DFT results

[r²SCAN+rVV10] Hf(OMe)4 adsorbed on amorphous SiO2 with 4.1 Si-CH3 per nm², coverage 0.69 per nm², intact (remark: not checked against measurements; one small patch, and a learned potential made the glass; counts from the monomer, though the vapour can be largely dimers): adsorption energy E_ads (negative = exothermic) = -1.03 eV